| Crystal | Symmetry | System | Theory | Result |
|---|---|---|---|---|
| Sn$_{5}$Te$_{6}$ | C2/m | Te-site P (site 1 of 3), on 1 of 18 sublattice sites | rVV10 | lattice constant a 7.632 Å; lattice constant b 4.411 Å; lattice constant c 21.75 Å; mean distance from the doped site to its 6 nearest neighbours 3.006 Å; change in volume per atom -2.069 % |
| Ge$_{7}$Si$_{3}$ | Cm | Si-site B (site 1 of 3), on 1 of 9 sublattice sites | r2SCAN | lattice constant a 13.02 Å; lattice constant b 3.909 Å; lattice constant c 9.600 Å; mean distance from the doped site to its 4 nearest neighbours 2.129 Å; change in volume per atom -2.792 % |